First-principles data

crystal & symmetry & system & method & remark & result \\
\hline
hydroxylated α-Al2O3(0001), with 15.3 bridging OH per nm² & - & reaction O-H* + Al(OMe)3 → O-Al(OMe)2* + MeOH (first ligand exchange), 1.37 nm² cell & HSE06-D3(BJ)//r²SCAN+rVV10 & not checked against measurements & adsorption energy E$_{ads}$ of the reactant (negative = exothermic) -2.75 eV; ΔE$_{rxn}$ (separated reactants → separated products) -1.58 eV; reaction energy from separated reactants to separated products at the most favorable site found -2.09 eV; reaction energy from isolated reactants to adsorbed products (before desorption) -2.66 eV; energy required to desorb the gaseous product 1.08 eV \\
clean (001)-oriented C54 TiSi$_{2}$ surface & - & N atom (bonded to 2 C and Hf; one of 2 alike) of intact adsorbed Hf(NEtMe)4, adsorbate coverage of 0.64 per nm² & r²SCAN on r²SCAN+rVV10 geometries & the thin slab distorts; the surface is metastable, as it has a lower form & Bader atomic charge q(N) in the electronic ground state -1.26 e; spread of the N 1s initial-state shifts across like atoms (highest minus lowest) 0.25 eV \\
H-covered 4H-SiC(0001) with bilayer steps, apart from the reacting sites & - & reaction SiH3CH3(g) → SiH2CH3* + H* (dissociative adsorption) at two neighbouring atoms of a step's edge (bare C and bare C), 2.62 nm² slab cell & r²SCAN+rVV10 & - & product-state bond length of the newly formed Si–C bond 1.93 angstrom; product-state bond length of the newly formed H–C bond 1.10 angstrom \\
initially clean buckled-dimer Si(100)-p(2×2) with 13.5 F atoms added per nm² & - & one impact of a neutral 25 eV Kr atom, perpendicular incidence, aimed 0.1 Å off the highest Si atom, path 1.30 Å from F (0.8 Å above the top) and 1.50 Å from F (0.6 Å above the top), substrate at 0 K, depths from the host's highest atom, positive downward, negative above & r²SCAN molecular dynamics & one trajectory, not a mean & distance from the impinging particle to its closest neighbor after 1.3 fs of simulation time 3.36 angstrom; distance from the impinging particle to its closest neighbor after 9.8 fs of simulation time 2.77 angstrom; distance from the impinging particle to its closest neighbor after 18.5 fs of simulation time 2.26 angstrom; distance from the impinging particle to its closest neighbor after 27.9 fs of simulation time 1.98 angstrom; distance from the impinging particle to its closest neighbor after 34.7 fs of simulation time 1.75 angstrom; distance from the impinging particle to its closest neighbor after 46 fs of simulation time 2.04 angstrom \\
MgZn7Se8 & F-43m & Ag on Mg's site, an ordered alloy & DD-RSH-CAM & a lower state may be missing; this method missed its lab check on levels & emission FWHM at room temperature for electron capture in charge state 0 0.25 eV \\
interstitial Y impurity in a-Si:H with hydrogen concentration of 10 at.% & - & charge state +3, ground-state site in each structural model, averaged over models & r2SCAN & a learned potential made the glass & total magnetic moment 0.0 μB \\
HfZrO$_{4}$ & Pc, No. 7 & W–Al defect pair (W$_{Hf}$–Al$_{Hf}$), polar orthorhombic phase, Hf and Zr in alternate (001) planes, charge 0, spin 1/2, about C1 symmetry, nucleus: Zr with 7 O at 2.06 to 2.27 Å, 3.39 Å from the atom with the most spin & r²SCAN on HSE06 geometries & - & spin-up minus spin-down electron count in the atom's Voronoi cell 0.009 electrons \\
Σ17 (223) twin boundary in B20 CoSi & - & - & PBEsol + Landauer transport & the same calculation in r2SCAN missed its lab check on pure metals' clean boundaries; a lower structure may exist; sensitive to the cell, as the crystal has few channels; its magnetic state is unsure & specific resistance 17.7 fΩ m²; ⟨R⟩, average electron reflection probability 57.7 %; conductance per area from the Landauer formula 0.03249 ×10¹⁵ S/m² \\